Computed values

Task: estimate the PBE0-D3(BJ)//ωB97X-D3(BJ) result for the Ta((CH3)3CN)(N(CH3)2)3 + SiH4 → Ta((CH3)3CNH)(N(CH3)2)3(SiH3) addition channel in the gas phase (remark: not checked against measurements).
Answer: activation enthalpy at 298 K (from separated reactants, singlet path) 95.1 kJ/mol

Task: estimate the PBE0-D3(BJ)//ωB97X-D3(BJ) result for Mo(CH2CHCH2)4 + SiH2Cl2 → Mo(CH2CHCH2)3Cl + SiH2ClCH2CHCH2 (gas-phase ligand exchange) (remark: not checked against measurements; part of the path wasn't followed, so the barrier may be higher).
Answer: activation enthalpy at 298 K (from separated reactants, singlet path) 106.2 kJ/mol

Q: What does PW6B95-D3(BJ)//ωB97X-D3(BJ) give for the gas-phase protolysis WH3F3 + H2 → WH4F2 + HF (remark: the same calculation in ωB97M-V missed its lab check on activation energies)?
A: The activation enthalpy at 298 K (from separated reactants, singlet path) is 117.6 kJ/mol.

Task: estimate the PBE0-D3(BJ)//ωB97X-D3(BJ) result for the gas-phase silylation Co(acac)2 + SiH2Cl2 → Co(SiHCl2)(acac) + Hacac (Hacac: acetylacetone (enol), acac: acetylacetonate) (remark: not checked against measurements; the saddle lies below the separated products).
Answer: activation enthalpy at 298 K (from separated reactants, quartet path) 125.5 kJ/mol

Task: estimate the PBE0-D3(BJ)//ωB97X-D3(BJ) result for the gas-phase protolysis SiCl3I + HI → SiCl2I2 + HCl (remark: the same calculation in ωB97M-V missed its lab check on activation energies).
Answer: activation enthalpy at 298 K (from separated reactants, singlet path) 153.4 kJ/mol

Q: What does ωB97M-V//ωB97X-D3(BJ) (ωB97X-V for some structures) give for the formation of RuCl(CO)3 and CH3Cl from RuCl2(CO)3 and CH3 via gas-phase abstraction (remark: this method missed its lab check on activation energies)?
A: The activation enthalpy at 298 K (from separated reactants, doublet path) is 11.8 kJ/mol.

Task: estimate the r²SCAN-D4//ωB97X-D3(BJ) result for the oxidative addition [Ir(Me-amd)(CO)2] + SiH2Cl2 → [IrH(Me-amd)(SiHCl2)(CO)2] in the gas phase (Me-amd: N,N'-dimethylacetamidinate) (remark: the same calculation in ωB97M-V missed its lab check on activation energies).
Answer: activation enthalpy at 298 K (from separated reactants, singlet path) 18.3 kJ/mol

Q: What does PW6B95-D3(BJ)//ωB97X-D3(BJ) give for the gas-phase abstraction Sc(Me-amd)3 + H → Sc(CH3NC(CH3)NCH2)(Me-amd)2 + H2 (Me-amd: N,N'-dimethylacetamidinate) (remark: the same calculation in ωB97M-V missed its lab check on activation energies)?
A: The activation enthalpy at 298 K (from separated reactants, doublet path) is -6.9 kJ/mol.

Task: estimate the CCSD(T)//ωB97X-D3(BJ) result for the gas-phase abstraction reaction of F atoms with RhH(CO)4 to give Rh(CO)4 and HF (remark: the same calculation in ωB97M-V missed its lab check on activation energies; its basis overbinds saddles with such heavy atoms, so the barrier is probably too low).
Answer: activation enthalpy at 298 K (from separated reactants, doublet path) -101.1 kJ/mol

Task: estimate the r²SCAN-D4//ωB97X-D3(BJ) result for the gas-phase protolysis HfF4 + CH3CH(CH3)OH → Hf(CH3CH(CH3)O)F3 + HF (remark: the same calculation in ωB97M-V missed its lab check on activation energies; the saddle lies below the separated products).
Answer: activation enthalpy at 298 K (from separated reactants, singlet path) -18.2 kJ/mol

Task: estimate the PW6B95-D3(BJ)//ωB97X-D3(BJ) result for the gas-phase reaction Si(CH3)3(NHSi(CH3)3) + Si(NH2)(OSiH3)3 → Si(CH3)3(NH2) + Si(CH3)3(NHSi(OSiH3)3) (second reactant: a molecular model of an amino group on oxide; surface modeled: silicon oxynitride) (remark: not checked against measurements).
Answer: activation enthalpy at 298 K (from separated reactants, singlet path) 77.2 kJ/mol

Q: What does PW6B95-D3(BJ)//ωB97X-D3(BJ) give for the gas-phase abstraction Cu(P(CH3)3)Cp + Cl → Cu(P(CH2)(CH3)2)Cp + HCl (remark: the same calculation in ωB97M-V missed its lab check on activation energies; the saddle lies below the separated products)?
A: The activation enthalpy at 298 K (from separated reactants, doublet path) is -48.2 kJ/mol.

Task: estimate the CCSD(T)//ωB97X-D3(BJ) result for HfCl4 + CH3CH2OH → Hf(CH3CH2O)Cl3 + HCl (gas-phase protonolysis) (remark: the same calculation in ωB97M-V missed its lab check on activation energies; its basis overbinds saddles with such heavy atoms, so the barrier is probably too low).
Answer: activation enthalpy at 298 K (from separated reactants, singlet path) -9.1 kJ/mol

Q: What does PW6B95-D3(BJ)//ωB97X-D3(BJ) give for the gas-phase ligand exchange Ti(N(CH3)2)4 + SiH(CH3)3 → TiH(N(CH3)2)3 + Si(CH3)3(N(CH3)2) (remark: not checked against measurements; a lower saddle may exist)?
A: The activation enthalpy at 298 K (from separated reactants, singlet path) is 58.9 kJ/mol.

Task: estimate the r²SCAN-D4//ωB97X-D3(BJ) result for the gas-phase protolysis VOCl3 + HN(CH3)2 → VO(N(CH3)2)Cl2 + HCl (remark: the same calculation in ωB97M-V missed its lab check on activation energies).
Answer: activation enthalpy at 298 K (from separated reactants, singlet path) 19.2 kJ/mol

Task: estimate the r²SCAN-D4//ωB97X-D3(BJ) result for GaH(C2H5)2 + SiH4 → GaH2(C2H5) + SiH3CH2CH3 (gas-phase ligand exchange) (remark: not checked against measurements).
Answer: activation enthalpy at 298 K (from separated reactants, singlet path) 92.8 kJ/mol

Task: estimate the PW6B95-D3(BJ)//ωB97X-D3(BJ) result for WO2Cl2 + SiH2I2 → WO2ClI + SiH2ClI (gas-phase ligand exchange) (remark: not checked against measurements).
Answer: activation enthalpy at 298 K (from separated reactants, singlet path) 82.3 kJ/mol

Task: estimate the PW6B95-D3(BJ)//ωB97X-D3(BJ) result for Ti(CH3O)2Cl2 + CH3OH → Ti(CH3O)3Cl + HCl (gas-phase protonolysis) (remark: the same calculation in ωB97M-V missed its lab check on activation energies; the saddle lies below the separated products).
Answer: activation enthalpy at 298 K (from separated reactants, singlet path) 12.2 kJ/mol

Task: estimate the ωB97M-V//ωB97X-D3(BJ) result for the gas-phase silylation reaction ReCl5 + SiH4 → Re(SiH3)Cl4 + HCl (remark: not checked against measurements; strong spin-orbit coupling is left out).
Answer: activation enthalpy at 298 K (from separated reactants, triplet path) 94.1 kJ/mol

Q: What does PBE0-D3(BJ)//ωB97X-D3(BJ) give for the gas-phase protolysis SiH2Cl2 + PH3 → PH2SiH2Cl + HCl (remark: the same calculation in ωB97M-V missed its lab check on activation energies)?
A: The activation enthalpy at 298 K (from separated reactants, singlet path) is 124.9 kJ/mol.

Task: estimate the PBE0-D3(BJ)//ωB97X-D3(BJ) result for AlH(CH3)2 + PH3 → Al(CH3)2(PH2) + H2 (gas-phase protonolysis) (remark: the same calculation in ωB97M-V missed its lab check on activation energies).
Answer: activation enthalpy at 298 K (from separated reactants, singlet path) 37.8 kJ/mol

Task: estimate the CCSD(T)//ωB97X-D3(BJ) result for the formation of SiHBrClSiBr3 from SiBr4 and SiHCl via gas-phase insertion (remark: the same calculation in ωB97M-V missed its lab check on activation energies; its basis overbinds saddles with such heavy atoms, so the barrier is probably too low).
Answer: activation enthalpy at 298 K (from separated reactants, singlet path) 12.2 kJ/mol

Q: What does PW6B95-D3(BJ)//ωB97X-D3(BJ) give for the gas-phase protolysis RuCp2 + CH3C(O)OH → Ru(CH3C(O)O)Cp + CpH (remark: the same calculation in ωB97M-V missed its lab check on activation energies; the saddle lies below the separated products)?
A: The activation enthalpy at 298 K (from separated reactants, singlet path) is 194.7 kJ/mol.

Q: What does ωB97M-V//ωB97X-D3(BJ) give for the gas-phase protolysis Ti(N(CH3)2)4 + CH3CH(CH3)OH → Ti(CH3CH(CH3)O)(N(CH3)2)3 + HN(CH3)2 (remark: this method missed its lab check on activation energies)?
A: The activation enthalpy at 298 K (from separated reactants, singlet path) is -12.9 kJ/mol.